Ag2CoO5(1 1 -1) surface (C2/c, #15) by r2SCAN → surface energy σ 0.2 J/m^2
Hg4Te3S(1 0 3) surface (I-42m, #121) by r2SCAN → surface energy σ 0.2 J/m^2
Fe2WO6 (P42/mnm), (101) surface by r2SCAN → surface energy σ 1.0 J/m^2
Co3CdN(2 1 1) surface (Pm-3m, #221) by r2SCAN → surface energy σ 1.7 J/m^2
TaRu5(11-21) surface (P-62m, #189) by LDA → surface energy σ 3.2 J/m^2
SrSc2S4(0 0 1) surface (Pnma, #62) by r2SCAN → surface energy σ 0.8 J/m^2
Ta5Ge3(1 0 1) surface (I4/mcm, #140) by r2SCAN → surface energy σ 2.3 J/m^2
La3PtSn(0 0 1) surface (Pnma, #62) by r²SCAN+rVV10 → surface energy σ 1.0 J/m^2